{"compound": "alpha-Ga2O3", "space_group": "R-3c", "system": "interstitial F, charge -1", "method": "DFT-HSE06", "distance from F to Ga (the 2 nearest Ga) [Å]": 1.89, "stretching force constant between F and Ga (the 2 nearest Ga) [eV/Å²]": 7.3, "distance from F to O (the 6 nearest O) [Å]": 2.27, "stretching force constant between F and O (the 6 nearest O) [eV/Å²]": 7.1}